We ran PBE+D4 on the (100) ordered ZnS0.4Se0.6 surface (space group I-4m2) (8.0 Å film) and found that its electron affinity is 3.7 eV.

When a nanosheet of HfSnS4 (space group P2/m) (1 layer) is calculated with r²SCAN+rVV10, the electron affinity is 6.2 eV.

When the (11-20) lithium bismuthate surface (space group R-3c) (5.5 Å film) is calculated with r²SCAN, the electron affinity is 6.6 eV.

We ran revPBE on the (11-20) GaAl2P3 surface (space group P3m1) (3.9 Å film) and found that its electron affinity is 3.5 eV.

We ran HSE06@PBE on a sheet of PbF4 (space group I4/mmm) (1 layer) and found that its electron affinity is 7.4 eV.

When the (11-20) ordered In0.5Al0.5N surface (space group P3m1) (10.0 Å film) is calculated with revPBE+D3(BJ), the electron affinity is 4.2 eV.

We ran LDA on the (11-20) ordered In0.6Ga0.4P0.8As0.2 surface (space group R3m) (6.2 Å film) and found that its electron affinity is 4.7 eV.

We ran SCAN on the (11-20) InGaAlAs3 surface (space group P3m1) (10.4 Å film) and found that its electron affinity is 4.1 eV.

We ran GGA-PBE on the (11-20) AuAsTe2 surface (space group P3m1) (7.0 Å film) and found that its electron affinity is 4.2 eV.

When the (110) half-Heusler LuPtBi surface (9.2 Å film) is calculated with LDA, the electron affinity is 3.9 eV.

We ran PBE+D3 on a nanosheet of α-tin monoxide (space group P4/nmm) (4 layers) and found that its electron affinity is 3.8 eV. When SnO (P4/nmm) is measured, the electron affinity is 3.8 eV (printed film about 4 nm thick, UPS).

We ran GGA-PBEsol on the (010) ordered In0.6Al0.2Ga0.2P surface (space group Cm) (6.0 Å film) and found that its electron affinity is 4.8 eV.

We ran GGA-PBEsol on the (100) lead(IV) sulfide surface (space group I4/mcm) (12.1 Å film) and found that its electron affinity is 4.4 eV.

We ran GGA-PBE on a thin (110)-oriented layer of ordered Sc0.5In0.5N (about 9 Å thick ({100} on the underlying cubic axes), with Al for the outermost Sc) and found that its electron affinity is 4.1 eV.

When a nanosheet of InSb3Te6 (space group Cm) (2 layers) is calculated with GGA-PBE (remark: doubtful), the electron affinity is 4.5 eV.

We ran GGA-PBEsol on the (11-20) PbCdTe2 surface (space group R-3m) (4.4 Å film) and found that its electron affinity is 3.9 eV.

When the (001) surface of TiO2(B) (space group C2/m) (19.0 Å film) is calculated with LDA, the electron affinity is 4.9 eV. In experiments on TiO2 (phase not stated), the electron affinity is 4.2 eV (approximate, solar cell photoanode).

When neutral antisite Te on the Bi sublattice in a sheet of MnBi2Te4 (28-atom cell) is calculated with GGA-PBEsol (remark: doubtful), the electron affinity is 4.6 eV.

When the (110) ordered Sn0.5Si0.5O2 surface (space group I41/amd) (9.3 Å film) is calculated with revPBE+D3(BJ), the electron affinity is 6.2 eV.

When the (11-20) ordered InP0.5Sb0.5 surface (space group R3m) (8.8 Å film) is calculated with GGA-PBEsol, the electron affinity is 3.9 eV.

When the (11-20) CaCuP surface (space group P63/mmc) (8.0 Å film) is calculated with GGA-PBE, the electron affinity is 2.9 eV.

We ran GGA-PBE on the (100) ordered Hf0.5Ti0.5O2 surface (space group Pmma) (7.8 Å film) and found that its electron affinity is 4.2 eV.

We ran PBE+rVV10L on a sheet of WMo2S4Se2 and found that its electron affinity is 3.9 eV.

When the (100) LiBeP surface (space group P4/nmm) (3.6 Å film) is calculated with GGA-PBE, the electron affinity is 2.3 eV.